First-principles data

| Compound | Symmetry | System | experimental value | Method | Remark | Result |
|---|---|---|---|---|---|---|
| tetragonal KLaSn2O6 (potassium lanthanum tin oxide) | P4/mmm, No. 123 | - | - | CHGNet 0.3.0 (machine-learned potential) | - | lowest zone-center optical phonon frequency (negative if imaginary) -108.6 cm-1 |
| tetragonal SnSi2CGe2 | I-4m2, No. 119 | +0.8% biaxial strain in the (001) plane | - | DFT (PBEsol) | - | computed band gap Eg 0.00 eV |
| trigonal Ta2VC3 (tantalum vanadium carbide) | P-3m1, No. 164 | - | - | r2SCAN meta-GGA | - | density of states within about 0.2 eV of the Fermi energy 0.386 states/eV per atom |
| Zn2PbSn | Pm | -1% biaxial strain in the (001) plane | - | LAK | - | computed band gap Eg 0.00 eV |
| orthorhombic W2MoO9 (tungsten molybdenum oxide) | Cmmm, No. 65 | +0.75% uniaxial strain along [001] | - | DFT (PBEsol) | - | average volume per atom 15.1 Å³ per atom |
| tetragonal Sr2MnSn2O7 (strontium manganese tin oxide) | P-421m, No. 113 | - | - | PBE+U | - | magnetization M 0.00 Bohr magnetons per atom |
| Ga6AlSb7 | R3m | - | - | DFT (PBE) | - | average volume per atom 30.1 Å³ per atom |
| orthorhombic NbMoTiVSi4 | Pmm2, No. 25 | +1.2% biaxial strain in the (010) plane | - | PET-MAD-S 1.6 (machine-learned potential) | - | average volume per atom 14.8 Å³ per atom |
| tetragonal Hg4CI4 | I4/mmm, No. 139 | - | - | r2SCAN meta-GGA | - | density of states within about 0.2 eV of the Fermi energy 0.327 states/eV per atom |
| WMo3N4 | P-6m2 | -4.5% uniaxial strain along [0001] | - | DFT (PBEsol) | - | mean transverse strain ε_trans 1.338 % |
| trigonal In7GaTeSe7 | P3m1, No. 156 | - | - | PET-MAD-S 1.6+D3(BJ) (machine-learned potential) | - | lowest zone-center optical phonon frequency (negative if imaginary) 11.54 cm-1 |
| trigonal Mg2ZnO3 (magnesium zinc oxide) | P-3m1, No. 164 | +3% uniaxial strain along [0001] | - | SevenNet-0 (machine-learned potential) | - | strain energy per atom 6.611 meV/atom; applied uniaxial stress (σ > 0 for tension) 7.380 GPa |
| tetragonal NbO2 (niobium oxide) | I4/mmm, No. 139 | - | NbO2 (α, I41/a): formation enthalpy = -795.3 kJ/mol (298 K) | DFT (PBEsol) | - | ΔEf -2.59 eV per atom |
| rhombohedral As2Sb2SeTe5 | R3m, No. 160 | - | - | optB88-vdW | doubtful: it includes the strain energy of another functional's geometry | ΔEf -0.06 eV per atom |
| monoclinic CrTaTe4 (chromium tantalum telluride) | P2/m, No. 10 | +2% uniaxial strain along [010] | - | rev-vdW-DF2 | - | density of states within about 0.2 eV of the Fermi energy 0.437 states/eV per atom; spin polarisation in the vicinity of the Fermi level -1.30 %; maximum spin magnetic moment on a single atom 2.696 Bohr magnetons; strain energy per atom 1.908 meV/atom; applied uniaxial stress (σ > 0 for tension) 1.199 GPa |
| NiO8Cl2 | - | 2D sheet | - | DFT (PBE) | - | magnetization M 0.18 Bohr magnetons per atom |